{"compound": "α-ferrous sulfate", "space_group": "Cmcm", "method": "r2SCAN", "maximum spin polarization of the current over all directions [%]": 0.0, "maximum altermagnetic spin splitting [eV]": 0.00, "mean altermagnetic band splitting [eV]": 0.000, "energy by which the lowest altermagnetic ordering is favored over its best non-AM competitor [meV per magnetic atom]": -3.9}
{"compound": "Ga2PtRh", "space_group": "Fm-3m", "method": "PBE", "computed band gap E_g [eV]": 0.00}
{"compound": "CoMnSc2", "space_group": "Fm-3m", "method": "r2SCAN", "highest magnetic moment on any atom [μ_B]": 3.87, "saturation magnetization [T]": 0.67, "abs(P(E_F)) [%]": 72, "min(E_non-FM) − E_FM [meV per magnetic atom]": 63}
{"compound": "Lu4IrBi2", "space_group": "I4/mcm", "method": "r2SCAN", "density [g/cm^3]": 11.37, "energy above the convex hull of competing phases [meV/atom]": 22, "cohesive energy [eV/atom]": 5.01, "N(E_F) [per eV per atom]": 0.42}
{"compound": "ClReTe", "space_group": "P-1", "method": "r²SCAN+rVV10", "net magnetization [μB per atom]": 0.00}
{"compound": "LiLaO2", "space_group": "I41/amd", "method": "r2SCAN", "net magnetization [μB per atom]": 0.00}
{"compound": "CrLiPb6S2", "space_group": "P3m1", "method": "PBEsol", "V/N [Å^3/atom]": 24.2}
{"compound": "Gd", "space_group": "P6/mmm", "experiment": "Gd (phase not stated): band gap 0 eV (metallic, no gap)", "method": "PBE", "computed band gap E_g [eV]": 0.00}